Computed values

amorphous HfO2 between TiN(111) electrodes with 5.2 more O per nm², model's 30 Ti atoms bonded to three N and three O in the electrode in a stack; PBEsol on r2SCAN geometries (remark: atoms' shifts narrowly missed their lab check; one small model of the interface; the stack has a lower, rebuilt form); initial-state ⟨ΔEB⟩ of Ti 2p referenced to the mean line inside the electrode 0.01 eV; lowest Ti 2p binding energy shift in the initial-state approximation, relative to the average binding energy in the electrode interior -0.37 eV; maximum initial-state ΔEB(Ti 2p) relative to the mean EB inside the electrode 0.24 eV